[LAK] C1 Mo2 N3 Ru2 [P3m1, No. 156], under 12 GPa: electronic density of states near the Fermi level (within about 0.2 eV) = 0.779 states/eV per atom